Calculated properties

Q: What does HSE06-D3(BJ)//r2SCAN+rVV10 give for the etch step (*Ge)SiH2F + HF(g) → *GeH + SiH2F2(g) (HF breaking the last Si-Ge back bond) on Ge(111), with one H on each top Ge atom (1.25 nm² cell) (remark: its k-points omit Γ, so the gap may be too wide)?
A: The lowest unoccupied energy level of the slab relative to vacuum after the reaction step and removal of any gaseous product is -3.05 eV.

Task: estimate the HSE06-D3(BJ)//r2SCAN+rVV10 result for the etch step (*Si)2(*SiH)Si• + CF4(g) → (*Si)2(*SiH)SiF + CF3(g) (the dangling bond taking F from CF4) on Si(100)-(2×1), with one H on each dimer atom (1.18 nm² cell) (remark: its k-points omit Γ, so the gap may be too wide).
Answer: lowest unoccupied energy level of the slab relative to vacuum after the reaction step and removal of any gaseous product -3.61 eV

Q: What does r2SCAN+rVV10 give for the reaction CH3(g) + H* → CH4(g) (abstraction by a radical) at a surface Ge atom next to Ge on H-passivated Si(001)-2×1 (2.36 nm² surface cell) (remark: its k-points omit Γ, so the gap may be too wide)?
A: The energy of the slab's lowest unoccupied state relative to the vacuum level after reaction and removal of any gas-phase product is -4.11 eV.

Q: What does r2SCAN+rVV10 give for the etch step (*O)SiF3 + HF(g) → *OH + SiF4(g) (HF breaking the last Si-O back bond; once the site has reacted with 3 HF) on clean α-quartz SiO2(0001) with siloxane-bridge termination (1.44 nm² supercell) (remark: one edge is a state of the slab's back)?
A: The lowest unoccupied energy level of the slab relative to vacuum after the reaction step and removal of any gaseous product is -2.16 eV.

Q: What does HSE06-D3(BJ)//r2SCAN+rVV10 give for the reaction O-H* + Al(OMe)3 → O-Al(OMe)2* + MeOH (first ligand exchange) on hydroxylated α-Al2O3(0001) with 15.3 bridging OH per nm² (1.37 nm² surface cell)?
A: The energy of the slab's lowest unoccupied state relative to the vacuum level after reaction and removal of any gas-phase product is -0.91 eV.